{"compound": "CsLuC2O6", "space_group": "C2/c", "system": "ε_[100] = +1%, uniaxial", "method": "r²SCAN+D4", "electron effective mass [m_e]": 1.06}
{"compound": "Li2NiH4 (lithium nickel hydride)", "space_group": "I4/mmm", "system": "cell parameters taken from Li2PdH4", "method": "LDA", "electron effective mass [m_e]": 0.41}
{"compound": "ordered Mg0.25Zn0.75O", "space_group": "P3m1", "system": "biaxially strained by -1.2% in the (0001) plane", "method": "PBEsol", "electron effective mass [m_e]": 0.20}
{"compound": "Ca4CCl4", "space_group": "I4/mmm", "method": "PBEsol", "electron effective mass [m_e]": 0.37}
{"compound": "MgGeO3", "space_group": "Cm", "system": "ε_[100] = -0.5%, uniaxial", "method": "r2SCAN", "electron effective mass [m_e]": 0.30}
{"compound": "γ-P3N5", "system": "biaxially strained by -1.2% in the (001) plane", "method": "LDA", "electron effective mass [m_e]": 0.94}
{"compound": "Si3TiO8", "space_group": "Cmmm", "method": "RPBE", "electron effective mass [m_e]": 0.63}
{"compound": "MoSSe", "space_group": "P-6m2", "method": "LDA", "remark": "doubtful", "electron effective mass [m_e]": 0.61}